First-principles data

DFT (LDA) run on CoGa3Ge2Sc3 (#189), -1.5% uniaxial strain along [1-100] finished: N(E) within ~0.2 eV of E_F = 0.323 states/eV per atom